Computed values

We ran G0W0@ωB97X-D3(BJ)//ωB97X-D3(BJ) on gaseous Al(CH2Ph)Cl2 (name: (benzyl)dichloroaluminium) (remark: not checked against measurements) and found that its binding energy of occupied level 20 (counted from the highest, with levels of like energy grouped) is 23.7 eV, its binding energy of occupied level 21 (counted from the highest, with levels of like energy grouped) is 24.4 eV, its binding energy of occupied level 22 (counted from the highest, with levels of like energy grouped) is 25.0 eV and its binding energy of occupied level 23 (counted from the highest, with levels of like energy grouped) is 26.7 eV.